First-principles data

Crystal; Space group; Theory; Remark; Result
Pt₃Nb₂Ta; P4/mmm, no. 123; PBEsol+SOC; doubtful: it includes the strain energy of another functional's geometry; formation energy -0.6 eV per atom
Mo₂Ta₂CN₃; Pm, no. 6; MACE-MPA-0 (machine-learned potential); -; formation energy -0.6 eV per atom
InAu₄Ni; P4/mmm, no. 123; HSE06; -; formation energy 0.0 eV per atom
Rb2Li2SSe; P4mm; PBEsol; -; volume 24 Å³ per atom